r²SCAN+rVV10 gives the orthorhombic CuBe<sub>2</sub>BS<sub>4</sub>(210) surface (space group Pnma) a γ<sub>surf</sub> of 0.65 J/m2. r2SCAN gives the rhombohedral Zn<sub>3</sub>Ti<sub>4</sub>N<sub>7</sub>(21-34) surface (space group R3) a γ<sub>surf</sub> of 1.58 J/m2. r²SCAN+rVV10 predicts that the trigonal Sb<sub>3</sub>AsSe<sub>5</sub>S(0001) surface (space group P3m1) has a γ<sub>surf</sub> of 0.15 J/m2. r2SCAN predicts that the hexagonal BaGaC<sub>3</sub>(0001) surface (space group P6/mmm) has a γ<sub>surf</sub> of 0.51 J/m2.